Computed values

According to PBEsol on HSE06 geometries, the As_Si-Pt_Si complex in c-Si (charge 0, spin 1/2, about Cs symmetry, nucleus: Si with 4 Si at 2.35 to 2.36 Å, 5.95 Å from the atom with the most spin, mean of 2 alike) (remark: the isotropic part lacks core polarization) has a ²⁹Si Fermi contact term of -37.0 MHz and an anisotropic part b of the silicon-29 hyperfine interaction (where A∥ = a + 2b) of -3.90 MHz.